Task: estimate the r²SCAN+rVV10 result for Nb3V5O20 (P4).
Answer: magnetic moment 0.00 μB per atom

Task: estimate the r²SCAN+rVV10 result for CoNi3Te8 (P-3m1, No. 164).
Answer: Wulff-shape surface energy Σγ_hkl A_hkl/ΣA_hkl 0.49 J/m^2, area fraction of the dominant facet family in the Wulff shape 36 %, flatness of the Wulff polyhedron 2.03, degree of elongation of the equilibrium particle shape 1, sphericity of the Wulff shape 0.86 and formation energy ΔE_f for a 5 nm crystallite -0.128 eV atom⁻¹

Q: What does DFT-HSE06 give for Ga8Mn9S20 (P3m1, No. 156)?
A: The calculated smallest direct gap is 1.30 eV.

Q: What does r²SCAN+U give for MnAs2O4 (P21/c, No. 14)?
A: The calculated smallest direct gap is 3.95 eV.

Q: What does r²SCAN+rVV10 give for GaZnSbTe (Pmn21, No. 31) (spin polarization neglected)?
A: The ΔE_f is -0.36 eV atom⁻¹.

Q: What does DFT-PBEsol give for ScLaGe (I4/mmm, No. 139)?
A: The K_0 is 60 GPa.

Q: What does DFT-r2SCAN give for Zr6Hf6Mg2CaLi18N24 (C2/m, No. 12)?
A: The volumetric mass density is 6.06 g/cm3, the signed distance to the hull of all other phases (positive above) is 11 meV atom⁻¹ and the cohesive energy is 5.28 eV atom⁻¹.

Q: What does DFT-r2SCAN give for the Au2Ag3Mn (001) surface (C2/m, No. 12)?
A: The vacuum work function is 4.15 eV.

Task: estimate the DFT-r2SCAN result for rock-salt YN (Fm-3m).
Answer: modulus of rigidity 129 GPa and modulus of elasticity in tension 308 GPa

Q: What does HSE06+D3 give for HfLi2I6 (R-3, No. 148)?
A: The calculated E_gap is 2.87 eV.

Task: estimate the DFT-r2SCAN result for B33 nitinol.
Answer: K_0 168 GPa
Experimentally, TiNi (B2, Pm-3m) has a bulk modulus of 140 GPa.

Task: estimate the r²SCANh result for Al16BiAg15Se24S8 (P1, No. 1).
Answer: ΔE_f -0.80 eV atom⁻¹

Q: What does DFT-r2SCAN give for Mn31ScSi8B12 (Pm, No. 6) (remark: the magnetic order is undecided)?
A: The largest atom-resolved magnetic moment is 3.08 Bohr magnetons, the net magnetization is 1.73 T, the absolute value of the spin polarization at E_F is 14 % and the energy of the lowest non-ferromagnetic order relative to the ferromagnetic state is 2 meV per magnetic atom.

Q: What does DFT-r2SCAN give for In8Ag2Sb4As3Te3 (C2, No. 5)?
A: The average volume per atom is 32.6 Å³/atom.

Task: estimate the DFT-r2SCAN result for the PtSc2 (201) surface (Pnma, No. 62).
Answer: vacuum work function 3.08 eV

Q: What does DFT-r2SCAN give for NaLaSe2 (C2/m)?
A: The modulus of rigidity is 23 GPa and the modulus of elasticity in tension is 58 GPa.